| Compound | Case | Functional | Remark | Result |
|---|---|---|---|---|
| α-cristobalite SiO2(101) surface with 4.9 single silanol groups per nm² | band of the antisymmetric deformation of CH3 bonded to O (mixed with the antisymmetric deformation of CH3 bonded to C; 2 modes per cell) at the reacting site after the step O-H* + Hf(MeCp)2Me(OMe) → O-Hf(MeCp)2(OMe)* + CH4, lateral cell size 1.6 nm² | rev-vdW-DF2 | not checked against measurements; the product may have lower forms | out-of-plane IR intensity per cell 2.7 km/mol |
| Si (001) (2×1 phase, H-capped elsewhere) | band of the bend of SiH bonded to three Si (2 modes per cell) at the reacting site after the step Si2H6(g) → Si2H5* + H* (at the two atoms of one dimer (bare Si and bare Si)), lateral cell size 2.4 nm² | rev-vdW-DF2 | not checked against measurements; the product may have lower forms | out-of-plane IR intensity per cell 0.4 km/mol |
| β-Si3N4(0001) with 6.0 NH2/nm² and 6.0 NH/nm² | band of the bend of NH bonded to two Si (the 4th highest in wavenumber of 4 such; one mode per cell) at the reacting site after the step N-HfCl3* + NH3 → N-HfCl2(NH2)* + HCl (earlier: HfCl4 binds at N-H and loses Cl as HCl), lateral cell size 1.5 nm² | DFT (PBEsol) | not checked against measurements; the product may have lower forms; less sure, as it couples to atoms that were held; rough, from few k-points | absolute IR intensity A per cell (E ∥ surface, both directions summed) 230 km/mol |
| hydroxylated α-Al2O3(0001), with 15.3 bridging OH per nm² | band of the C-H stretch of CH bonded to two C and Hf (the lower in wavenumber of 2 such; one mode per cell) at the reacting site after the step O-H* + Hf(MeCp)2Me(OMe) → O-Hf(MeCp)2(OMe)* + CH4, 1.4 nm² cell | r2SCAN+rVV10 | not checked against measurements; the product may have lower forms | out-of-plane IR intensity per cell 1.3 km/mol |